compound & symmetry & system & theory & remark & low-frequency dielectric constant & lab value \\
\hline
ScCu2GaO4 & C2/m & - & DFT-PBEsol & - & 12.7 & - \\
Mg2SSe & P3m1 & - & DFT-PBE & - & 7.1 & - \\
CdAs2O6 & P-31m & -0.75% isotropic strain within the (0001) plane & DFT-PBEsol & - & 10.8 & - \\
Sc2InGaO6 & R3 & - & DFT-PBEsol & - & 17.6 & - \\
anti-K2NiF4-type Ca4As2O & - & - & DFT-PBE & - & 29.9 & - \\
YAlN2 & R-3m & - & DFT-PBE & - & 36.9 & - \\
MgZnO2 & I-42d & -0.5% isotropic strain within the (100) plane & DFT-PBEsol & - & 7.3 & - \\
half-Heusler LiZnP & - & under uniaxial strain of +0.5% in the [001] direction & DFT-PBEsol & - & 15.1 & unstrained LiZnP (zincblende, F-43m): static permittivity = 9.6 \\
4H-SiC & P63mc & - & DFT-PBE & - & 10.6 & static permittivity = 9.66 (4H, 300 K) \\
alpha-CaF2 & - & - & DFT-PBEsol & - & 8.1 & static permittivity = 6.8 (at 100 kHz) \\
InAlN2 & P3m1 & under uniaxial strain of -0.75% in the [0001] direction & DFT-PBEsol & doubtful & 10.9 & - \\
Cs2AgSbCl6 double perovskite & Fm-3m & +2% isotropic strain within the (110) plane & DFT-PBEsol & - & 14.4 & - \\